SG4 predicts that the (010) surface of InAuZrTe3 (space group Cmcm) (22.4 Å film) has a N(E) within ~0.2 eV of EF of 0.160 states/eV per atom. r2SCAN meta-GGA gives YSc4Hf (space group Amm2, #38) a theoretical E_gap of 0.00 eV. DFT (PBEsol) predicts that the (10-10) BaPt2CuGa4 surface (space group R-3m, #166) (3.7 Å film) has a specific surface energy of 1.08 J/m2. r2SCAN meta-GGA predicts that the (11-20) surface of NaScS2 (space group R-3m) (7.4 Å film) has a valence band maximum below the vacuum level of 5.44 eV. DFT (PBEsol) predicts that Sc3S2 (space group R-3c) has a volume per atom of 19.3 Å3/atom. TM gives the (010) surface of MgNiSi (space group Pnma) (9.9 Å film) a WF of 4.39 eV. MS0 gives Sc2Ag2Cr3WO16 (space group P-4m2, #115) (remark: doubtful: it includes the strain energy of another functional's geometry) an excess enthalpy over a mechanical mixture of I-4m2 ScAgCr2O8 and I-4m2 ScAgW2O8 of -18.90 meV atom⁻¹. DFT-LDA predicts that the (110) MgSc2Fe surface (space group P4/mmm, #123) (6.6 Å film) has a N(E) within ~0.2 eV of EF of 1.302 states/eV per atom. r²SCAN+SOC gives a substitutional tellurium impurity at the phosphorus site (4-fold site) in BaCu2P2 (space group Cmme, #67) (1 in 12) (remark: doubtful: it includes the strain energy of another functional's geometry) an energy of substitution of 0.37 eV. r2SCAN meta-GGA predicts that a (100) surface slab of Ti3Ru4Al (about 9 Å thick ({110} on the underlying cubic axes), with Ga for the outermost Al) has a WF of 4.57 eV. DFT (PBEsol) gives the (0001) Cu2Ni3Ge2 surface (space group R-3m, #166) (12.3 Å film) a WF of 4.26 eV. r2SCAN meta-GGA gives the (10-10) LaAu2ZnGa2 surface (space group P-3m1, #164) (11.4 Å film) a N(E) within ~0.2 eV of EF of 0.514 states/eV per atom. r2SCAN meta-GGA gives the (10-10) Ca2CuAl3 surface (space group P63/mmc, #194) (9.7 Å film) a N(E) within ~0.2 eV of EF of 0.468 states/eV per atom. r2SCAN meta-GGA predicts that the (100) surface of K2SnBr4 (space group C2/m) (6.2 Å film) has a valence band maximum below the vacuum level of 5.18 eV. r2SCAN meta-GGA gives neutral hydrogen at an interstitial site in Pb5SSe3Te (space group I4mm, #107) (30-atom cell, from the pure elements) a formation energy of 1.96 eV. r2SCAN meta-GGA gives AgAuSb2Te2 (space group Cm, #8) a N(E) within ~0.4 eV of EF of 0.235 states/eV per atom, a polycrystalline shear modulus in the Voigt-Reuss-Hill approximation of 15.38 GPa, a Hill Young's modulus EH of 39.26 GPa, an excess enthalpy over a mechanical mixture of C2/m AgSbTe and C2/m AuSbTe of 6.695 meV atom⁻¹, a VRH Poisson's ratio of 0.277 and a longitudinal sound speed in the polycrystalline material of 2.537 km s⁻¹.